Simulation summary

AgScBaS$_{2}$Se (No. 63); rMS-RPBEl; formation energy: -1.46 eV/atom
In$_{2}$Pb$_{2}$O$_{5}$ (No. 123); r2SCAN; formation energy: -1.31 eV/atom